rev-vdW-DF2 predicts that NiCp(NO) adsorbed on Al/Ni-terminated NiAl(110) precovered with 10.7 H per nm² (slab cell with a surface area of 0.94 nm²) (remark: the layer rearranges into a higher form than its reference, and a lower one may exist) has a minimum bond length from adsorbed-species nickel to surface aluminum of 2.50 angstrom, a nearest-neighbor distance from adsorbate Ni to surface Ni of 2.54 angstrom, a minimum bond length from adsorbed-species nitrogen to surface aluminum of 1.86 angstrom, a minimum bond length from adsorbed-species nitrogen to surface nickel of 1.90 angstrom, a minimum bond length from adsorbed-species oxygen to surface aluminum of 1.84 angstrom and a r_max(Ni–C), adsorbate-internal bonds of 2.16 angstrom.